Simulation summary

Q: What does ωB97M-V//ωB97X-D3(BJ) give for gaseous LuMe2 (name: dimethyllutetium)?
A: The Lu(6s) character of the attached electron's orbital at the anion's equilibrium geometry is 56 %, the Lu(5d) character of the attached electron's orbital at the anion's equilibrium geometry is 10 %, the C(2p) character of the attached electron's orbital at the anion's equilibrium geometry is 7 %, the C(2s) character of the attached electron's orbital at the anion's equilibrium geometry is 5 %, the fraction of the excess-electron orbital not spanned by the occupied free-atom shells at the anion equilibrium geometry is 22 % and the rms radius of the added electron's orbital at the anion equilibrium geometry is 2.7 Å.

Q: What does harmonic transition-state theory on r²SCAN+rVV10//rev-vdW-DF2 give for the dissociation of adsorbed BBr2 into adsorbed BBr and Br on Mo(110) (remark: the same calculation in rev-vdW-DF2 missed its lab check on barriers; no saddle, as the path falls straight to the products; a reactant or product has no intact minimum)?
A: The lg(k_rev/s⁻¹) at 300 °C, site-normalised, unit coverages is 2.8.

Q: What does DD-r²SCAN give for interstitial Li in monoclinic HfO2 [P21/c] (net spin 0 μB at charge +1 and 1 μB at charge 0) (remark: one charge is never the lowest (negative U); such values missed their lab check)?
A: The relaxation energy in charge state +1, from the equilibrium geometry of charge state 0 is 1.10 eV, the mean number of phonons emitted (Huang–Rhys factor) on relaxing in charge state +1 from the charge 0 geometry is 28, the ħΩ (charge +1, +1/0 configuration coordinate) is 33 meV and the ħΩ (charge 0, +1/0 configuration coordinate) is 31 meV.

Q: What does HSE06 on r²SCAN geometries give for an H atom (neighbours Ga at 1.63 Å (which has 3 O), Zn at 1.79 Å (4 O); nearest O at 2.59 and 2.59 Å) at an O vacancy holding one H (charge +1; as H on metal; the missing O was bonded to 1 Ga and 2 Zn; nearest metals Ga at 1.7 Å, Zn at 1.8 Å, Zn at 2.4 Å, Zn at 3.3 Å and Zn at 3.4 Å) in amorphous InGaZnO4 with a low mass density of 5.53 g cm⁻³ (remark: such values missed their lab check, which had only other elements; a learned potential made the glass)?
A: The ²H NMR quadrupolar coupling parameter C_Q is 0.081 MHz and the EFG tensor asymmetry is 0.15.

Q: What does r²SCAN+rVV10 give for an inhibitor layer of hexafluoroacetylacetone (enol) (bound by Hhfac → C5HO2F6* + ½ H2) on clean TiN (100) facet (1.78 nm² supercell, coverage of 0.6 molecules/nm²)?
A: The surface work function is 3.55 eV.

Task: estimate the r2SCAN meta-GGA result for a Zn atom (bonded to 4 O; 2.53 Å from the defect) at interstitial H (charge -1; as a hydroxyl; nearest metals Zn at 2.4 Å, Zn at 2.5 Å, Zn at 2.6 Å, Zn at 2.6 Å and Zn at 2.7 Å) in amorphous indium zinc oxide with an atomic In:Zn ratio of 1:3 (remark: such values missed their lab check; a learned potential made the glass; it may ionize in a larger cell; metals trap two of the electrons, and in HSE06 such forms are almost never as stable as charge +1).
Answer: nuclear quadrupole coupling constant C_Q of ⁶⁷Zn -16.3 MHz and EFG tensor asymmetry 0.85

Task: estimate the r2SCAN meta-GGA result for a freestanding [100]-oriented nanowire, 0.8 nm in diameter, of molybdenum disilicide [I4/mmm, tetragonal] (12-atom Mo4Si8 repeat unit) (remark: not checked against measurements).
Answer: energy per atom relative to the bulk crystal at 0 K 1.114 eV atom⁻¹ and excess energy per unit nominal surface area at 0 K 2.66 J/m2

Q: What does r²SCAN ΔSCF on r²SCAN+rVV10 geometries give for a Si atom (in C2H6ClSi; bonded to 2 C and Cl, and to O of the surface) of reacted SiMe2Cl2 (split into C2H6ClSi (on O) and Cl (with no bond to the surface)) on amorphous Al2O3 with 7.2 OH groups/nm² (coverage 0.90 × 10¹⁴ cm⁻²) (remark: not checked against measurements; one small patch, and a learned potential made the glass; the surface is metastable, as it has a lower form; other products may be lower)?
A: The core-level Si 2p3/2 binding-energy shift (relative to Si bonded to 2 C and 2 Cl in gaseous SiMe2Cl2) is -0.85 eV, the initial-state part of the Si 2p3/2 shift (relative to Si bonded to 2 C and 2 Cl in gaseous SiMe2Cl2) is -0.20 eV and the final-state (screening) part of the Si 2p3/2 shift (relative to Si bonded to 2 C and 2 Cl in gaseous SiMe2Cl2) is -0.65 eV.

Task: estimate the r²SCAN ΔSCF on r²SCAN+rVV10 geometries result for a surface P atom (bonded to H and 3 In; 0.4 Å below the adsorbate-free surface's top heavy atom) beside reacted HBr (split into Br (on In) and H (on P)) on clean (110)-oriented InP surface (coverage 0.68 × 10¹⁴ cm⁻²) (remark: its lab check passed, but had no case like this; other products may be lower).
Answer: P 2p3/2 XPS peak position on a binding-energy scale zeroed at the adsorbate-free surface's vacuum level and calibrated with one measured line 134.20 eV, EB(P 2p3/2) − EB(substrate P 2p3/2) 0.88 eV, P 2p3/2 core-level shift excluding final-state screening, relative to the same line of the substrate 0.49 eV and P 2p3/2 final-state shift vs. the substrate line 0.39 eV

Task: estimate the HSE06 on r²SCAN geometries result for an O atom (bonded to 4 In; 3.71 Å from the defect) at interstitial H (charge +1; as a hydroxyl; nearest metals In at 2.7 Å, In at 2.8 Å, In at 3.1 Å, In at 3.2 Å and In at 3.2 Å) in amorphous-phase In2O3 (remark: such values missed their lab check; a learned potential made the glass; includes a lasting rearrangement of the glass).
Answer: ¹⁷O C_Q -2.36 MHz

Q: What does HSE06 hybrid DFT give for substitutional arsenic on the silicon site neighboring fluorine at an interstitial site in α-quartz silica [P3221, trigonal] (charge +1, spin 1/2, about C1 symmetry, nucleus: Si with 4 O at 1.59 to 1.65 Å, 2.88 Å from the atom with the most spin) (remark: the isotropic part lacks core polarization)?
A: The ²⁹Si HFC Axx (principal value of smallest magnitude) is 11.2 MHz, the intermediate-magnitude principal value of the ²⁹Si hyperfine tensor is 12.3 MHz and the ²⁹Si HF tensor principal value Aii (largest in magnitude) is 13.8 MHz.

Q: What does r2SCAN meta-GGA give for the recoil ejection of CuF from the surface of (111) surface of copper, initially bare, with 4.6 fluorine atoms added per square nanometer (kick along the outward normal to the group CuF as a whole with ligands that it shared with its neighbours, which has 9 Cu-Cu and 2 F-Cu bonds to the surface and whose Cu lies 1.45 Å below the highest atom, 0.66 nm² cell at 0 K)?
A: The mean length of its Cu-Cu bonds to the surface (before the kick) is 2.52 Å, the mean length of its F-Cu bonds to the surface (before the kick) is 2.05 Å, the Cu-F bond length within the group (before the kick) is 2.09 Å, the net Bader charge on the group before the kick is -0.52 e, the QTAIM charge of the kicked Cu atom prior to the kick is 0.19 e and the average Bader charge on the bonded Cu neighbours prior to recoil is 0.10 e.

Task: estimate the ωB97M-V//ωB97X-D3(BJ) result for loss of NH2 from gas-phase HfF2(NH2)⁺ to form HfF2⁺ (remark: not checked against measurements).
Answer: D(0 K) 4.95 eV

Task: estimate the harmonic transition-state theory on RPBE//rev-vdW-DF2 result for the surface reaction WO(OH)* + H* ⟶ WO* + H2O* on the W(110) slab (remark: the saddle is only one stage's, and another may be higher; DFT didn't follow the whole path).
Answer: log10(kf/s⁻¹) at 200 °C, per site at unit coverages -12.2, log10(kf/s⁻¹) at 300 °C, per site at unit coverages -7.6, log10(kf/s⁻¹) at 400 °C, per site at unit coverages -4.3 and lg(k_rev/s⁻¹) at 300 °C, site-normalised, unit coverages 9.3

Q: What does r²SCAN + a Boltzmann size-effect model give for L12 NbRu3 [Pm-3m] ((110) top surface, current along [001], single crystal with fully diffuse surfaces) (remark: not checked against measurements; its bulk resistivity comes from a calculation that missed its lab check)?
A: The electrical resistivity at T = 295 K for a square cross-section interconnect line with 5 nm width is 23.1 μΩ-cm, the electrical resistivity at T = 295 K for a square cross-section interconnect line with 10 nm width is 18.0 μΩ-cm and the electrical resistivity at T = 295 K for a square cross-section interconnect line with 20 nm width is 15.3 μΩ-cm.

Q: What does optB88-vdW//rev-vdW-DF2 give for the reaction CHCC* → CH* + C2* on Al/Rh-terminated RhAl(110) (remark: the same calculation in rev-vdW-DF2 missed its lab check)?
A: The transition-state energy relative to the adsorbed reactant is 1.44 eV.

Q: What does HSE06 hybrid DFT give for interstitial nitrogen in beta-silicon nitride [P63/m, hexagonal] (M_tot = 0 μ_B at q = -1, M_tot = 1 μ_B at q = -2, metastable state at q = -1) (remark: one charge is never the lowest (negative U); from an extrapolated curve; such barriers missed their lab check, and real ones can be far lower)?
A: The electron capture barrier from Marcus theory (initial charge state -1) is 0.12 eV and the Eb (Marcus), hole capture, q = -2 is 0.15 eV.

Q: What does binary-encounter-Bethe (BEB) theory on Hartree-Fock orbitals with an ωB97M-V threshold give for gaseous Sn(hmds) (name: (bis(trimethylsilyl)amido)tin) (remark: not checked against measurements)?
A: The electron-impact ionization rate constant (Maxwellian EEDF, Te = 2 eV) is 2e-15 m³/s, the electron-impact ionization rate constant (Maxwellian EEDF, Te = 3 eV) is 9.9e-15 m³/s, the electron-impact ionization rate constant (Maxwellian EEDF, Te = 5 eV) is 4.9e-14 m³/s and the electron-impact ionization rate constant (Maxwellian EEDF, Te = 10 eV) is 2.3e-13 m³/s.

Q: What does r²SCAN+rVV10 on rev-vdW-DF2 geometries give for an ordered monolayer of the thiol C11H24S (R-SH → RS* + ½ H2, R = undecyl) on clean Pt(111) (3.75 molecules/nm², 1 per cell) (remark: this kind of calculation missed its lab check; such changes were mostly too negative)?
A: The coating-induced work function change is -2.05 eV.

Q: What does RPA@PBEsol//r²SCAN+rVV10 give for the reaction 1/2 Cl2(g) → Cl(surface) on Si(111)-Cl surface with 5.2 nm⁻² of additional adsorbed Cl on top of one Cl per top Si atom (1.15 nm^2 surface supercell) (remark: r2SCAN+rVV10 missed its lab check on metals; a rebuilt layer, which a real surface needn't reach)?
A: The mean reaction energy between zero coverage and this coverage is -0.97 eV.

Q: What does r²SCAN on HSE06 geometries give for substitutional aluminum on the tin site in rutile tin dioxide (charge +1, spin 1, about C1 symmetry, nucleus: Sn with 6 O at 2.02 to 2.24 Å, 2.24 Å from the atom with the most spin)?
A: The net spin within the atom's Voronoi cell is -0.007 electrons.

Task: estimate the r²SCAN on r²SCAN+rVV10 geometries result for a free-standing (001) film of 6 cation layers cut from polar orthorhombic (Pca21) HfO2 (polar axis c, 1×2 cell, with 2 × (OH⁻ added on the positive face and H⁺ added on the negative face), doped with 1 Be for Hf and 1 O vacancy per 52 Å² cell, dopants in the middle layers) (remark: not checked against measurements; the doped film is only metastable; sensitive to the arrangement of H; its sign can depend on which middle layer the dopants took).
Answer: change in vacuum-level discontinuity on dopant incorporation (surface with positive polarization charge minus surface with negative polarization charge) 0.50 eV

Q: What does LAK with a full core hole on r²SCAN geometries give for an O atom (neighbours In at 2.06 Å (which has 5 O), In at 2.08 Å (6 O), In at 2.10 Å (6 O)) in amorphous In-Ga-Zn oxide (In:Ga:Zn = 3:1:2) (defect-free, quenched sample 4, rearranged to a lower form, 1 eV broadening, energy scale calibrated to ZnO's measured peak) (remark: not checked against measurements; a learned potential made the glass)?
A: The maximum cross-section σ_max of the 1st of 3 O K-edge absorption peaks is 0.80 Mb, the O K-edge XAS intensity at the top of peak 2 of 3 (as a cross section) is 0.92 Mb and the O K-edge NEXAFS cross section at the 3rd of 3 maxima is 0.30 Mb.

Q: What does B2GP-PLYP-D3(BJ)//ωB97X-D3(BJ) give for the gas-phase ion-pair formation e⁻ + La(SiH3)Cl2 → LaCl2⁺ + SiH3⁻ + e⁻ (remark: not checked against measurements)?
A: The thermodynamic threshold (T = 0 K) is 7.02 eV.